With MS0, we obtain for neutral Sn on the Pb site (site 4 of 4) in ordered Pb4SnS2.5Se2.5 (#2) (vs. pure elements, 40 atoms/cell) (remark: doubtful: it includes the strain energy of another functional's geometry) an energy of formation of 0.31 eV.

Calculations on the (10-10) facet of IrRu (#164) (7.0 Å thick) with r²SCAN yield an average nearest-neighbor distance ⟨dNN⟩ of 2.602 angstrom, a z_max − z_min of the slab's atomic positions of 5.247 angstrom and a minimum distance between any two atoms of 2.570 angstrom.

With r2SCAN+SOC, we obtain for the (11-20) facet of AuGaSc (#194) (4.4 Å thick) (remark: doubtful: it includes the strain energy of another functional's geometry) a surface energy γ of 1.44 J m-2.

Calculations on a neutral vacant Pt site (8-fold site) in Al4NiPt3 (#123) (32-atom supercell) with r²SCAN yield a D(E) averaged from about 0.4 eV below to about 0.4 eV above EF of 0.360 states/eV per atom.

Calculations on Ni4P2Sr (#65) with WC yield a D(E) averaged from about 0.2 eV below to about 0.2 eV above EF of 0.862 states/eV per atom.

With SCAN+rVV10, we obtain for As2NiSrTa (#22) a D(E) averaged from about 0.4 eV below to about 0.4 eV above EF of 0.639 states/eV per atom.

Calculations on the (001) facet of AsCoTe (#198) (5.9 Å thick) with r2SCAN+rVV10 yield a calculated lowest direct bandgap of 0.342 eV.

Calculations on the (11-20) surface of CdGaAsS (R3m) (16.2 Å film) with HSE yield a surface energy γ of 0.50 J m-2.